DFT results

Compound, Case, Method, Remark, "E_B(Ge 3d5/2) (adsorbate-free surface E_vac = 0, calibrated to one experimental line) [eV]", Ge 3d5/2 relative binding energy (substrate line set to zero) [eV]
(2×1)-reconstructed Ge(100) surface with each dimer atom capped by one H, "surface Ge atom (bonded to 3 Ge, and to Si of the adsorbate; 0.1 Å above the adsorbate-free surface's top heavy atom) beside the adsorbed product of the step Ge-H* + SiH(NMe2)3 → Ge-SiH(NMe2)2* + HNMe2, coverage = 0.78/nm2", HSE06 ΔSCF on r²SCAN+rVV10 geometries, "its lab check passed, but had no case like this; a 3p hole stands in for the 3d one; the product may have lower forms", 33.59, -0.12